Computed values

crystal, case, theory, remark, "O K-edge XANES onset shift (same atom, with defect minus without) [eV]", centre-of-gravity shift of the O K-edge absorption spectrum with respect to the same atom in the defect-free cell [eV]
amorphous InGaZnO4 of low density (5.24 g/cm³), "O atom (of a hydroxyl; neighbours Ga at 1.88 Å (which has 4 O), Zn at 1.93 Å (4 O); H at 1.005 Å; 1.0 Å from the defect) at interstitial H (charge +1; as a hydroxyl; nearest metals Ga at 2.5 Å, Zn at 2.5 Å, Zn at 2.9 Å, In at 3.1 Å and In at 3.4 Å)", LAK with a full core hole on r2SCAN geometries, such values missed their lab check; a learned potential made the glass, 1.94, 0.97